Compound & Case & Method & Remark & Transition-state energy relative to the gas-phase reactant [eV] \\
\hline
dissociation of adsorbed CH$_{3}$CH(CH$_{3}$)OH into adsorbed CH$_{3}$C(CH$_{3}$)OH and H on CO-precovered Ru(0001) (9.8 CO per nm²) & 1.02 nm² of surface per periodic cell & RPBE//rev-vdW-DF2 & the barrier may be too high, as the path starts above the reactants' lowest state; the barrier may be too low, as DFT didn't follow the whole path; any barrier to entering the layer is left out & 1.85 \\